Simulation summary

| Formula | Space group | System | Functional | Volume per atom [Å3/atom] |
|---|---|---|---|---|
| Nb-V-Co compound NbVCo<sub>6</sub> | P-6m2 | - | MACE-MPA-0 (machine-learned potential) | 11.7 |
| Ca3CdO | Pm-3m | - | PBEsol | 22.5 |
| Mg2PdAl | P63/mmc | - | PBEsol | 17.8 |
| Hf-Ni compound Hf<sub>7</sub>Ni<sub>6</sub> | R-3m | - | SevenNet-l3i5 (machine-learned potential) | 16.5 |
| chromium silver telluride (CrAg<sub>3</sub>Te<sub>4</sub>) | P-43m | - | PBEsol | 31.6 |
| tritin tetroxide (Sn<sub>3</sub>O<sub>4</sub>) | P2<sub>1</sub>/c | uniaxial [001] strain of -1.5% | rev-vdW-DF2 | 16.7 |
| BaTeWO<sub>6</sub> | P3 | - | PET-OMat-S (machine-learned potential) | 17.2 |
| Cu2SrSnSe4 | I-42m | at 6 GPa | PET-OMAD-S (machine-learned potential) | 21.2 |